Computed values

Hf$_4$N (space group Pm$\bar{3}$m) by DFT-r2SCAN => average volume per atom 18.2 A^3/atom
3R-MoTe$_2$ by r²SCAN+rVV10 => E(VB) − E(VB−1) 1.05 eV